Simulation summary

Calculations on Sc6AsS5 (C2/m, no. 12) with LDA (remark: doubtful: it includes the strain energy of another functional's geometry) yield an E_form of -2.01 eV/atom.